Formula  Space group  Case  Functional  Remark  Result  experiment
Ti2WB2  No. 127  -  r2SCAN meta-GGA  -  magnetic moment per atom 0.00 μ_B/atom  -
Ba5Bi3F  No. 140  -  r2SCAN+rVV10  -  rigidity modulus 18 GPa; Young's modulus (Y) 45 GPa  -
Sc2SBr2  No. 166  -  r2SCAN+D4  -  mass density 4.10 g/cm³; energy relative to the most stable decomposition products -36 meV/atom; DOS at the Fermi level 0.38 per eV per atom  -
As3Se2  No. 166  -  vdW-DF-cx  -  mass density 5.90 g/cm³; energy relative to the most stable decomposition products 44 meV/atom; DOS at the Fermi level 0.45 per eV per atom  -
ordered Mg0.5Hg0.5Te  No. 160  -  r2SCAN meta-GGA  -  κ_lat along the a axis at 300 K from the phonon Boltzmann equation in r2SCAN 2.01 W/(m K); κ_lat,b (300 K, BTE, r2SCAN) 2.01 W/(m K); c-axis κ_lat at 300 K from first-principles Boltzmann transport (r²SCAN) 1.32 W/(m K); r2SCAN BTE mean free path Λ50 at 50% thermal conductivity accumulation at 300 K 22.6 nm; r2SCAN-BTE orientationally averaged lattice thermal conductivity at 300 K in the isotopically pure limit 1.80 W/(m K); relative weight of four-phonon processes in the scattering of heat-conducting phonons at 300 K (r2SCAN Boltzmann transport) 31.1 %  -
tau-manganese aluminum  -  -  r2SCAN meta-GGA  -  site magnetic moment (max.) 3.17 Bohr magnetons; net magnetization 0.00 T; absolute spin polarisation at the Fermi level 0.00 %; energetic preference for ferromagnetism over the lowest-lying alternative ordering -47 meV per magnetic atom  MnAl (phase not stated): saturation magnetisation = 0.704 T; MnAl (τ, P4/mmm): ordered moment = 1.94 μB (for Mn)
NiAlTeO6  No. 7  -  r2SCANh  -  cell volume per atom 9.7 Å³/atom  -
Sr6ZrO8  No. 225  -  HSE06 hybrid DFT  -  calculated minimum direct band gap 5.32 eV; calculated band gap in the presence of spin-orbit coupling 5.29 eV  -
Hg2ReO5  No. 2  (110) slab  r2SCAN+rVV10  -  surface energy γ 0.39 J/m²  -
BaAuSi  No. 198  (210) slab  r2SCAN meta-GGA  -  surface energy γ 0.70 J/m²  -
Zr2Zn2Al  No. 139  -  G0W0@r2SCAN  -  hot-electron lifetime at 2 eV (G0W0) 6.5 fs; G0W0 electron inelastic mean free path at 2 eV 3.9 nm; G0W0 electron inelastic mean free path at 5 eV 1.0 nm; G0W0 quasiparticle lifetime of holes 2 eV below the Fermi level 4.8 fs; inelastic mean free path (IMFP) of 2 eV holes from G₀W₀ 2.1 nm  -
Sb3AsTe6  No. 11  (20-3) slab  r2SCAN+rVV10  -  surface energy γ 0.22 J/m²  -
K2Zn6O7  No. 136  -  HSE06 hybrid DFT  -  Nv*K* (electrons, HSE06) 1; HSE06 conduction-band effective mass in the light-mass direction 0.29 m_e; effective mass m* of electrons along the axis of largest mass from the HSE06 hybrid functional 0.33 m_e; minimum vertical separation between the two lowest conduction bands near the CBM (HSE06) 1.55 eV; assured n-type complexity factor calculated with the HSE06 hybrid functional 0.96; assured DOS mass md* for electrons from HSE06 0.31 m_e  -
Sr2Sc2O5  No. 64  (110) slab  r2SCAN meta-GGA  perhaps lowered by a distortion  surface energy γ 0.87 J/m²  -
BiGeTe3  P-31m  temperature: 600, bands: hse06, carriers: electrons, doping: 19  phonons at Γ and the response to a field (r2SCAN+rVV10)  -  εs (AMSET input) 28.4; effective polar optical phonon energy 14 meV  -
Mn2CoSn  No. 44  -  r2SCAN+DMFT at 600 K with a fixed double counting  -  sensitivity of the electrical resistivity to a factor-of-ten decrease in the assumed scattering rate 1 %; S²σ (paramagnetic, DMFT, T = 600 K) 0.0 μW/(cm K²); paramagnetic DMFT electronic thermal conductivity at 600 K 7.3 W/(m K)  -
CuCdAlTe3  No. 20  temperature: 300  Boltzmann equation in r2SCAN  -  κl,avg (300 K, phonon BTE, r2SCAN) 4.45 W/(m K); lattice thermal conductivity along the least conductive direction at 300 K (BTE, r2SCAN) 3.54 W/(m K); max/min LTC anisotropy at 300 K (DFT-r2SCAN + BTE) 1.41; r2SCAN average phonon linewidth-to-frequency ratio at 300 K 1.4 %; relative coherence contribution to the lattice thermal conductivity at 300 K (r2SCAN) 2.12 %  -
Cs2S3 (dicesium trisulfide)  No. 36  -  r2SCAN+rVV10  -  mass density 3.60 g/cm³; energy relative to the most stable decomposition products -38 meV/atom; cohesion energy 3.18 eV/atom  density = 3.47 g/cm³
NaCl-type hafnium carbide  -  -  DFT (PBEsol)  -  ΔEf -0.99 eV/atom  formation enthalpy = -218.8 kJ/mol
Pr2Pt4Al3  No. 64  (021) slab  r2SCAN meta-GGA  -  E_vac − EF 3.28 eV  -
Hf3Al4C6  No. 166  -  r2SCAN with the coupling to phonons  -  linear specific heat coefficient at the r2SCAN level 5.59 mJ/(mol K²)  -
defect chalcopyrite HgIn2Te4  No. 82  -  Boltzmann equation in r2SCAN+rVV10  -  max/min LTC anisotropy at 300 K (DFT-r2SCAN + BTE) 1.06; lattice thermal conductivity along the least conductive direction at 300 K (BTE, r2SCAN) 1.45 W/(m K); mean relative phonon linewidth at 300 K (dispersion-corrected r2SCAN) 1.6 %; κl,avg (300 K, phonon BTE, r2SCAN) 1.51 W/(m K)  -
Cu2ZnSiSe2S2  C2  -  HSE06+D3  -  ΔEf -0.60 eV/atom  -
DyCdGa  No. 189  -  r2SCAN meta-GGA  -  incompressibility 77 GPa  -
P2Te3  No. 166  -  r2SCAN+D4  -  mass density 5.66 g/cm³; energy relative to the most stable decomposition products 195 meV/atom  -
NaCl-type lanthanum monoselenide  -  gap: HSE06, wavelength: 365, period: 100, width: 30, height: 150  Meep, on PBEsol  -  ER of the wire-grid polarizer (WGP) at 365 nm 5.2 dB; wire-grid polarizer transmittance at 365 nm 82 %  -
cubic magnesium peroxide  -  -  r2SCAN meta-GGA  -  static k value 6.3  -
ordered Hg0.8Zn0.2Te  No. 160  -  r2SCAN meta-GGA  -  λ (r2SCAN, 0.1 holes/atom) 0.27; logarithmic average frequency of the Eliashberg function α²F(ω) from r2SCAN with 0.1 doped holes per atom 4.3 meV; r2SCAN-based critical temperature for superconductivity in anisotropic theory under p-type doping of 0.1 holes per atom 0.0 K; r2SCAN-calculated critical temperature for superconductivity at a hole doping level of 0.1 per atom 0.0 K  -
Nd3ZnO  No. 63  -  r2SCAN meta-GGA  -  r2SCAN square-wire resistivity ρ (w = 8 nm, T = 300 K, any SOC correction included) 98.5 μΩ-cm; electron transport relaxation time τtr at 300 K (Drude model, r2SCAN, incl. any SOC correction) 7.0 fs; r2SCAN Ziman electron-phonon resistivity at 77 K, SOC-corrected where applicable 18.23 μΩ-cm; r2SCAN plasma energy including any spin-orbit correction 2.76 eV; r2SCAN phonon-limited temperature coefficient of resistivity α at 300 K with any correction for spin-orbit coupling 0.349 % per K; electrical resistivity anisotropy ratio (max/min) 1.20  -
Mg3WN4  No. 31  -  phonons at Γ and the response to a field (r2SCAN)  -  εs (AMSET input) 8.8; effective polar optical phonon energy 82 meV  -
wurtzite gallium nitride  No. 186  -  HSE06 hybrid DFT  -  magnetic moment per atom 0.00 μ_B/atom  -
NiCu3  No. 221  (100) slab, nonmagnetic calculation  r2SCAN meta-GGA  -  surface energy γ 1.99 J/m²  -